* diamond cubic Si in Fd-3m, Pt on Si's site next to Te on Si's site, charge +1, spin 1/2, about Cs symmetry: HSE06 net spin on all the Pt atoms 0.23 electrons, net spin on all the Si atoms 0.76 electrons, net spin on all the Te atoms 0.01 electrons